According to DFT-PBEsol, Ru_6 on bare β-Mo₂N-type tetragonal W₂N(001) (lowest heaped or upright form) (remark: the surface is metastable, as it has a lower form) has a r_min(Ru-Ru) within the cluster of 2.42 Å, a minimum distance to surface N atoms of 1.97 Å, a total Bader charge of the cluster of -1.46 e, a net spin magnetization of the cluster by Hirshfeld partitioning of 0.0 Bohr magnetons and an adhesion energy relative to the free cluster frozen in its supported geometry (positive = bound) of 21.29 eV.